According to r2SCAN+rVV10, the etch step (*O)SiF3 + HF(g) + H2O(g) → *OH + H2O(g) + SiF4(g) (HF breaking the last Si-O back bond, with H2O as the proton's relay; once the site has reacted with 2 HF) on α-cristobalite SiO₂ (101) slab, NH₂ coverage 4.9 nm⁻² (1.63 nm² surface cell) (remark: this method missed its lab check on barriers; a higher saddle may lie on the way; a lower path may exist; a proton is already shared or passed in the adsorbed state; the saddle covers only a later part of the step; the surface is metastable, as it has a lower form) has an activation energy from the adsorbed state of 0.70 eV.

At the rev-vdW-DF2//r2SCAN+rVV10 level, the reaction SnH3* + H* → SnH2* + H2(g) (elimination from an adsorbed fragment; the group's H leaves with the other site's H) at neighbouring atoms of two dimers in one row (Ge-SnH3 and Ge-H) on otherwise hydrogen-covered germanium (001)-(2×1) surface (2.56 nm² surface cell) (remark: not checked against measurements) shows a reaction barrier of 1.56 eV and a backward barrier from the adsorbed products of 1.33 eV.

According to r2SCAN+rVV10, the etch step F2(g) → F (on 1 O and 2 Ti) + F (on 1 Ti), with the surface's Ti-O parted (F2 breaking its F-F bond) on bare anatase TiO2(001) (1.28 nm² cell) (remark: not checked against measurements; no saddle was found; the surface is metastable, as it has a lower form) has a reaction barrier with respect to the path's starting point of 0.00 eV.

At the RPBE//r2SCAN+rVV10 level, the reaction Si(SiH3)4(g) → Si(SiH3)3* + SiH3* (dissociative adsorption) at the two atoms of one dimer (bare Si and bare Si) on (2×1)-reconstructed Si(001) slab with the remaining surface sites capped by H atoms (2.36 nm² supercell) (remark: r2SCAN+rVV10 missed its lab check on barriers) shows an activation energy from the adsorbed state of 0.86 eV, a TS energy relative to isolated reactants of 1.35 eV, a reverse activation energy of 2.59 eV and an effective barrier (largest climb from any state to a later one along the reaction path) of 1.35 eV.

At the r2SCAN+rVV10 level, the reaction AsH3(g) → AsH2* + H* (dissociative adsorption; AsH2 goes to the In atom and H to the As atom) at two bonded surface atoms (bare In and bare As) on clean GaAs (110) (1.35 nm² surface cell) (remark: this method missed its lab check on barriers) shows an activation energy from the adsorbed state of 1.27 eV, an ETS relative to separated reactants of 0.63 eV and a reverse activation energy of 1.33 eV.

According to RPBE//r2SCAN+rVV10, the ligand transfer F* + AlCl2(CH3) → Cl* + AlFCl(CH3), which hands Cl to a top Zn atom (originally bonded to 5 F) on (110)-oriented ZnF₂ surface (1.65 nm² surface cell) (remark: r2SCAN+rVV10 missed its lab check on barriers; no saddle was found) has an activation energy from the adsorbed state of 0.69 eV.

At the r2SCAN+rVV10 level, the ligand transfer F* + AlCl(CH3)2 → Cl* + AlF(CH3)2, which hands Cl to a top Hf atom (originally bonded to 6 F) on a-HfOF₂ (1.39 nm² surface cell) (remark: this method missed its lab check on barriers; a lower path may exist; one site of one small amorphous model; the barrier may be largely the molecule's release from another site) shows an activation energy from the adsorbed state of 1.05 eV, a transition state energy with respect to the separated reactants of -0.96 eV, a backward barrier from the adsorbed product state of 1.21 eV and a max_(i<j) (Ej − Ei) along the reaction path, including desorption of 2.22 eV.

At the r2SCAN+rVV10 level, the reaction O-H* + InMe2(dmp) → O-InMe(dmp)* + CH4 (first ligand exchange; dmp = 3-dimethylaminopropyl) on hydroxylated Al₂O₃(0001) of the α phase, with 15.3 bridging OH groups per nm² (1.37 nm² supercell) (remark: this method missed its lab check on barriers) shows an activation energy from the adsorbed state of 0.99 eV, a TS energy relative to isolated reactants of -0.09 eV, a backward activation energy from the adsorbed product complex of 1.45 eV and an effective activation barrier E_eff (maximum height of any state above any preceding state, desorption included) of 0.99 eV.

At the r2SCAN+rVV10 level, the ligand transfer F* + B(OCH3)3 → OCH3* + BF(OCH3)2, which hands OCH3 to a top Hf atom (originally bonded to 5 F and 3 O) on F-terminated m-HfO₂(-111) (18.3 F nm⁻²) (1.31 nm² surface cell) (remark: this method missed its lab check on barriers; a higher saddle may lie on the way; the barrier may be largely the molecule's release from another site; the starting site has a lower form; the surface is metastable, as it has a lower form) shows an activation energy from the adsorbed state of 0.97 eV and a transition state energy with respect to the separated reactants of -0.01 eV.

According to HSE06-D3(BJ)//r2SCAN+rVV10, the etch step *Ga + *OH + HF(g) + NH3(g) → *Ga-F + H2O(g) + NH3(g) (HF turning OH into H2O, with NH3 as the proton's relay) on OH/H-terminated GaN(10-10) (one OH per surface Ga, one H per surface N) (0.99 nm² surface cell) (remark: not checked against measurements; a higher saddle may lie on the way; the saddle covers only a later part of the step) has an activation barrier with respect to the path's initial configuration of 0.40 eV, a TS energy relative to isolated reactants of -1.03 eV and a ΔE_overall (maximum of later-state minus earlier-state energy, incl. desorption) of 1.23 eV.

According to rev-vdW-DF2//r2SCAN+rVV10, the reaction Ge2H6(g) → GeH3* + GeH3* (dissociative adsorption; GeH3 goes to the Ge atom and GeH3 to the Ga atom) at the two atoms of one dimer (bare Ge and bare Ga) on otherwise hydrogen-covered germanium (001)-(2×1) surface (2.56 nm² surface cell) (remark: r2SCAN+rVV10 missed its lab check on barriers) has an activation energy from the adsorbed state of 0.73 eV, an ETS relative to separated reactants of 0.27 eV, a reverse activation energy of 1.48 eV and an overall reaction barrier, maximum energy rise from any state to a subsequent state of 0.73 eV.

According to HSE06-D3(BJ)//r2SCAN+rVV10, the ligand transfer F* + SiI4 → I* + SiFI3, which hands I to a top Zn atom (originally bonded to 4 F and 1 O) on fluorinated ZnO(10-10) in the wurtzite structure, 11.9×10¹⁴ F/cm² (1.34 nm² surface cell) (remark: r2SCAN+rVV10 missed its lab check on barriers; the surface is metastable, as it has a lower form) has an activation energy from the adsorbed state of 0.31 eV, a transition state energy with respect to the separated reactants of -0.54 eV, a backward barrier from the adsorbed product state of 1.59 eV and a max_(i<j) (Ej − Ei) along the reaction path, including desorption of 0.76 eV.

At the RPBE//r2SCAN+rVV10 level, the ligand transfer F* + AlCl(CH3)2 → Cl* + AlF(CH3)2, which hands Cl to a top Al atom (originally bonded to 5 F) on 5-fold site of α-AlF₃(01-12) (1.92 nm² surface cell) (remark: r2SCAN+rVV10 missed its lab check on barriers; a lower path may exist; no saddle was found; the ligand ends on another atom) shows an activation energy from the adsorbed state of 1.24 eV.

At the rev-vdW-DF2//r2SCAN+rVV10 level, the reaction NH3 → NH2* + H* (dissociative adsorption) on bare (001) surface of monoclinic WO₃ (1.08 nm² surface cell) (remark: r2SCAN+rVV10 missed its lab check on barriers; the saddle may be that of another motion) shows an activation energy from the adsorbed state of 1.96 eV, an ETS relative to separated reactants of 0.55 eV and a reverse activation energy of 0.04 eV.

According to RPBE//r2SCAN+rVV10, the reaction CoCp(CO)2 → Co(C5H5)(CO)* + CO* (dissociative adsorption) on bare Al(111) (1.10 nm² cell) (remark: r2SCAN+rVV10 missed its lab check on barriers; a higher saddle may lie on the way) has an activation energy from the adsorbed state of 0.93 eV, an ETS relative to separated reactants of 0.86 eV and a reverse activation energy of 0.31 eV.

According to r2SCAN+rVV10, the etch step (*N)2(*NH)SiH + HCl(g) → (*N)(*NH)SiHCl + *NH (HCl breaking the Si-N back bond (to *N)) on β-Si₃N₄(0001) with surface Si-H and NH densities of 6.0 and 6.0 nm⁻² (1.50 nm² surface cell) (remark: this method missed its lab check on barriers) has an activation energy from the adsorbed state of 1.26 eV, a TS energy relative to isolated reactants of 0.92 eV and a reverse activation energy of 0.10 eV.

At the PBE0-D3(BJ) on r2SCAN+rVV10 geometries level, the reaction Ga-O + H2 → Ga-H + H-O of one molecule with one Ga-O bond in amorphous Ga2O3 (at one 1.79 Å bond picked for a low transition state, with the attacked Ga bonded to 4 O, and the leaving O to 2 Ga at an angle of 103° to the bond) (remark: barely checked against measurements; a learned potential made the glass; other bonds change too; probably about 0.2 eV too low, to judge by coupled cluster on molecules; the search is unsure in glasses with a metal; reducing the cations instead may be far more favourable) shows an activation energy Ea from the lowest-energy pre-reaction state at the bond of 0.24 eV.

At the rev-vdW-DF2//r2SCAN+rVV10 level, the ligand transfer Cl* + Ga(CH3)3 → CH3* + GaCl(CH3)2, which hands CH3 to a top Cu atom (originally bonded to 3 Cl) on (110)-oriented CuCl surface (1.60 nm² surface cell) (remark: r2SCAN+rVV10 missed its lab check on barriers; a higher saddle may lie on the way; a lower path may exist; other bonds change too; the whole slab distorted, so it may not be the real surface) shows an activation energy from the adsorbed state of 0.76 eV, a transition state energy with respect to the separated reactants of 0.29 eV and a backward barrier from the adsorbed product state of 0.66 eV.

According to rev-vdW-DF2//r2SCAN+rVV10, the reaction Si3H8(g) → SiH(SiH3)2* + H* (dissociative adsorption; SiH(SiH3)2 goes to the Ge atom and H to the Sn atom) at the two atoms of one dimer (bare Ge and bare Sn) on otherwise H-covered Ge(001)-2×1 (2.56 nm² cell) (remark: r2SCAN+rVV10 missed its lab check on barriers; a lower path may exist) has an activation energy from the adsorbed state of 0.81 eV, an ETS relative to separated reactants of 0.25 eV, a reverse activation energy of 1.51 eV and an overall reaction barrier, maximum energy rise from any state to a subsequent state of 0.81 eV.

At the rev-vdW-DF2//r2SCAN+rVV10 level, the reaction Al(CH3)3(g) → Al(CH3)2* + CH3* (dissociative adsorption) at two atoms of one trimer (bare As and bare As) on clean (111)B surface of InAs with 2×2 reconstruction (1.92 nm² surface cell) (remark: r2SCAN+rVV10 missed its lab check on barriers) shows an activation energy from the adsorbed state of 1.23 eV, an ETS relative to separated reactants of 0.62 eV and an overall reaction barrier, maximum energy rise from any state to a subsequent state of 1.23 eV.

According to rev-vdW-DF2//r2SCAN+rVV10, the etch step *In + *OH + HF(g) + HF(g) → *In-F + HF(g) + H2O(g) (HF turning OH into H2O, with a second HF as the proton's relay) on hydroxylated c-In₂O₃(111) (bixbyite) with 3.4 bridging OH per nm² (1.78 nm² surface cell) (remark: not checked against measurements; a barrierless path may exist; a higher saddle may lie on the way; the saddle covers only a later part of the step; the saddle may be that of another motion) has an activation barrier with respect to the path's initial configuration of 0.09 eV and a TS energy relative to isolated reactants of -1.98 eV.

At the PBE0-D3(BJ) on r2SCAN+rVV10 geometries level, the reaction Al-N + H2 → Al-H + H-N of one molecule with one Al-N bond in Al₃O₃N (amorphous) (one representative site: d(Al–N) = 1.85 Å, attacked Al neighbors 2 O + 2 N, leaving N neighbors 4 Al, ∠Al–N–Al = 85°, 107°, 125° from this bond) (remark: barely checked against measurements; a learned potential made the glass; other bonds change too; probably about 0.2 eV too low, to judge by coupled cluster on molecules; the search is unsure in glasses with a metal; includes the molecule's move from another atom, where it may react more easily; the attacked bond doesn't fully break) shows an activation energy Ea from the lowest-energy pre-reaction state at the bond of 1.16 eV.

According to rev-vdW-DF2//r2SCAN+rVV10, the reaction ZnEt* → Zn* + Et* (further dissociation; following ZnEt2 → ZnEt* + Et*; the grafted Zn is bonded to three Co of the surface) on bare Co(0001) surface (0.84 nm² surface cell) (remark: not checked against measurements) has a reaction barrier of 0.87 eV and a reverse activation energy of 0.64 eV.

According to HSE06-D3(BJ)//r2SCAN+rVV10, the reaction O-H* + Ti(NMe2)4 → O-Ti(NMe2)3* + HNMe2 (first ligand exchange) on hydroxylated monoclinic ZrO2(-111), with 2.3 terminal OH, 2.3 bridging OH and 2.3 H2O per nm² (1.33 nm² cell) (remark: r2SCAN+rVV10 missed its lab check on barriers; a barrierless path may exist; a lower path may exist) has an activation energy from the adsorbed state of 0.23 eV, an ETS relative to separated reactants of -0.92 eV, a backward barrier from the adsorbed products of 0.52 eV and a ΔE‡_overall, largest rise from any state to a subsequent one, desorption step included of 0.23 eV.